Within r²SCAN+U, FeVO3 (R-3) is found to have a highest magnetic moment on any atom of 3.87 Bohr magnetons, a μ_0M of 0.69 T and an E(lowest non-FM order) − E(FM) of -182 meV per magnetic atom. In the lab, FeVO3 (phase not stated) shows a saturation moment per atom of 0.03 μB (4.2 K, at 11 kG, weak net moment, vibrating coil magnetometer).

gamma-MnO(OH) (P21/c) was studied in PBE, where its heat of formation equals -1.41 eV/atom. In the lab, it shows a formation enthalpy of -577 kJ/mol (monoclinic, 298 K).

stannite-type Cu2MnSnSe4 was studied in HSE06, where its heat of formation equals -0.57 eV/atom.

Within r2SCAN, Lu2TiAl3 (R-3m) is found to have a heat of formation of -0.48 eV/atom.

Fe3CoPt2 (P-3m1) was studied in PBE, where its heat of formation equals -0.03 eV/atom.

Within r²SCAN+rVV10, Rb2PaTaSe6 (Fm-3m) is found to have a total magnetic moment per atom of 0.00 μB per atom.

KRa2IO6 (C2/m) was studied in r2SCAN, where its ΔE for O2 release equals 2.85 eV per molecule and its mass loss as O2 in the first decomposition step equals 9.0 %.

Within GW (G₀W₀@HSE06), RbNaO (Cmcm) is found to have a calculated E_gap of 3.65 eV.